{"formula": "dissociation of adsorbed H2O into adsorbed OH and H on CH2CHCH2-precovered Mo(110) (2.7 CH2CHCH2 per nm²)", "case": "periodic surface cell of 1.12 square nanometres", "xc": "optB88-vdW//rev-vdW-DF2", "remark": "the same calculation in rev-vdW-DF2 missed its lab check on clean surfaces' barriers", "activation energy (E_a) relative to the adsorbed reactant state [eV]": 0.34, "reverse activation barrier from the separately adsorbed products [eV]": 1.76, "change in transition-state energy from the clean surface, with both energies relative to the gas [eV]": 0.08}
{"formula": "the reaction AlHCl2* → AlHCl* + Cl* on Cu(111)", "xc": "optB88-vdW//rev-vdW-DF2", "remark": "the same calculation in rev-vdW-DF2 missed its lab check", "activation energy (E_a) relative to the adsorbed reactant state [eV]": 0.40, "E_TS relative to the gas-phase reactant [eV]": -1.02}
{"formula": "*SiHCl3 → *SiHCl2 + *Cl on the Ni/Si-terminated NiSi(111) facet", "xc": "RPBE//rev-vdW-DF2", "remark": "a lower path, on which other bonds change too, may exist; the reactant is unbound in this method, so this means little", "activation energy (E_a) relative to the adsorbed reactant state [eV]": 0.90}
{"formula": "SiBr2I2(ads) → SiBrI2(ads) + Br(ads) on Si-terminated tetragonal WSi2(112)", "xc": "r2SCAN+rVV10//rev-vdW-DF2", "remark": "the same calculation in rev-vdW-DF2 missed its lab check; an adsorbate has partly split; a pose with a barely broken bond is lower", "activation energy (E_a) relative to the adsorbed reactant state [eV]": 0.22}
{"formula": "reaction CH2OH(a) → CHOH(a) + H(a) on Al-terminated γ-TiAl(110)", "xc": "RPBE//rev-vdW-DF2", "activation energy (E_a) relative to the adsorbed reactant state [eV]": 1.17}
{"formula": "formation of CH2CH* and an adsorbed hydrogen atom from CH3CH* on silicon-terminated C49-type TiSi2(021) (Miller indices for a < c < b)", "xc": "rev-vdW-DF2", "remark": "this method missed its lab check", "activation energy (E_a) relative to the adsorbed reactant state [eV]": 0.58}
{"formula": "the reaction Ru(cyclo[CH2CHCHCHCHCH])* → Ru* + cyclo[CH2CHCHCHCHCH]* on Ru(0001)", "xc": "RPBE//rev-vdW-DF2", "remark": "the path may rise further; only an estimate, as no saddle converged", "activation energy (E_a) relative to the adsorbed reactant state [eV]": 0.95}
{"formula": "the reaction Al(dmap)Cl* → AlCl* + dmap* on Al/Ni-terminated NiAl(110)", "case": "dmap: 1-dimethylamino-2-propoxide", "xc": "r2SCAN+rVV10//rev-vdW-DF2", "remark": "the same calculation in rev-vdW-DF2 missed its lab check; DFT didn't follow the whole path", "activation energy (E_a) relative to the adsorbed reactant state [eV]": 1.36}